Calculated properties

Compound	Space group	Method	Result
monoclinic Mo1 Se4 Sn1	C2/m, No. 12	r2SCAN+rVV10	density 5.978 g/cm^3; nearest-neighbor distance averaged over all atoms 2.571 angstrom; unit-cell parameter a 12.38 angstrom; lattice angle β of the conventional cell 100.2 deg; average Mo-site bond length (6 nearest neighbors) 2.555 angstrom
rhombohedral In1 Sc3 Te6	R3m, No. 160	r2SCAN-L	calculated band-gap energy 0.38 eV